Computed values

wurtzite InSb (11-20) surface (P6_3mc, No. 186), 9.1 Å thick; DFT-PBE; electron affinity (EA): 3.63 eV; vs expt.: InSb (zincblende, F-43m): electron affinity = 4.59 eV (298 K)
β-AuTi3, point defect Ag_Au, 25% Ag-doped; DFT-r2SCAN; DOS within ~0.4 eV of E_F: 1.047 states/eV per atom
SrNi2Ge2 (I4/mmm); DFT-PBE; computed energy band gap: 0.00 eV; vs expt.: band gap = 0 eV (ThCr2Si2 type, a metal, no gap)
ordered PdGe0.5Si0.5 (0 1 0) surface (Pmc2_1, No. 26), 18.8 Å thick; DFT-PBE; work function Φ: 4.30 eV
N3NbTiZr (0 1 0) surface (Imm2, No. 44), 8.8 Å thick; DFT-PBEsol; specific surface energy: 1.52 J/m2
fcc Pd, point defect H_i^0, cell size N_atoms = 27; DFT-PBEsol (remark: doubtful); DOS within ~0.4 eV of E_F: 1.487 states/eV per atom
La2O9Si3 (P6_3/m, No. 176), point defect Ga_Si, site fraction 1/6; DFT-HSE06; computed maximum bandgap in the neighbourhood of the Fermi energy: 5.691 eV; computed energy separation between the highest filled and lowest empty states: 0.197 eV; net μ_spin per cell: 1 Bohr magnetons; largest local magnetic moment (spin contribution): 0.185 Bohr magnetons
PtS2 (P-3m1), neutral Pt interstitial, 27-atom cell, S-rich; optB88-vdW (remark: doubtful: it includes the strain energy of another functional's geometry); formation energy: 4.94 eV
O3-type CrNaS2, point defect Br_S, site fraction 1/14; r²SCAN+rVV10 (remark: doubtful: it includes the strain energy of another functional's geometry); substitutional energy: 0.81 eV
In3GaSb4 (P-43m); DFT-HSE06 (remark: doubtful: it includes the strain energy of another functional's geometry); alloy formation enthalpy from the F-43m parent compounds InSb and GaSb: 11.39 meV/atom
CuO (P4_2/mmc, No. 131); DFT-r2SCAN; DOS within ~0.4 eV of E_F: 0.566 states/eV per atom
Ge2PbSi (P-4m2, No. 115); DFT (LDA); DOS within ~0.4 eV of E_F: 0.138 states/eV per atom
alpha-CNb2 (Pnma, No. 62), point defect B_i^0, cell size N_atoms = 24; DFT-PBE; DOS within ~0.4 eV of E_F: 0.415 states/eV per atom
B4Mn4TiV3 (Amm2, No. 38); DFT-PBEsol (remark: doubtful: the cell and its end members may not have kept one structure); alloy formation enthalpy from the Fmmm parent compounds VMnB and TiMnB: 2.030 meV/atom
ordered Ga0.5Al0.5 (R-3m, No. 166); DFT (LDA) (remark: doubtful); DOS within ~0.4 eV of E_F: 0.396 states/eV per atom
ordered AlP0.5Sb0.5 (11-20) surface (P3m1, No. 156), 4.1 Å thick; DFT-PBE; computed energy band gap: 1.70 eV
ordered In0.5Al0.5Sb (R3m, No. 160); DFT-PBEsol; computed min. direct gap: 0.403 eV
Al3CuPtTi (Amm2, No. 38); DFT-PBE; computed energy band gap: 0.00 eV
Li2Se (Immm, No. 71), point defect Zn_Li, doped with 6.25% zinc and biaxially strained by +0.5% in the (110) plane; WC; computed maximum bandgap in the neighbourhood of the Fermi energy: 1.956 eV; computed energy separation between the highest filled and lowest empty states: 0.000 eV
GePdRuSi (P2_1, No. 4); DFT-r2SCAN; DOS within ~0.2 eV of E_F: 0.132 states/eV per atom
WMo2 (Fmmm), (001) surface, 6.6 Å film; PET-OMat-S (machine-learned potential); specific surface energy: 2.83 J/m2
NbPdS6Ta (Cm, No. 8); r²SCAN+D3(BJ); mean atomic volume: 19.3 Å^3/atom
ordered Ga0.75Al0.25N (0 1 0) surface (Cm, No. 8), 4.7 Å thick; HSE06@PBE; electron affinity (EA): 3.72 eV
GeSiTa (0001) surface (P3_212, No. 153), 8.9 Å thick; DFT-PBEsol; work function Φ: 4.35 eV